Calculated properties

[GGA-PBEsol] Al substituting for Co at the Σ9 (221)[1-10] symmetric tilt grain boundary in fluorite CoSi2, 1 solute atom per 1.27 nm² (remark: not checked against measurements): E_seg at the most stable segregation site, relative to a substitutional site in bulk CoSi2 (negative if bound) = -0.87 eV
[r²SCAN] Al substituting for Co at the coincidence interface of Si-terminated CoSi2(111) with N-terminated WC-type TaN(0001), solute coverage 1 atom per 0.86 nm², 7:12 coincidence cell, 10.9° rotation, TaN strained -2.2% and -2.2% (remark: not checked against measurements; an idealized interface, with no sites tried inside the TaN; a lower structure may exist; the clean interface may be only metastable): E_seg at the most stable segregation site, relative to a substitutional site in bulk CoSi2 (negative if bound) = -2.28 eV